At the r²SCAN on r²SCAN+rVV10 geometries level, an N atom (in a molecule with no bond to the surface; bonded to 2 C and Zr; accepting an H bond from O; one of 4 alike) of intact adsorbed Zr(NEtMe)4 on a-SiO2 (4.1 OH/nm²) (areal coverage of 0.69 per square nanometer) (remark: one small patch, and a learned potential made the glass; the surface is metastable, as it has a lower form; at best metastable, as a reacted form is lower) shows a ground-state QTAIM charge of N of -1.32 e, an atoms-in-molecules (AIM) charge on N with the core vacancy present and its charge counted of -1.22 e, a gain in QTAIM electron population of the adsorbate due to the core hole (exaggerates the charge transfer) of 0.11 and a spread of initial-state N 1s binding-energy shifts over like sites (maximum minus minimum) of 0.16 eV.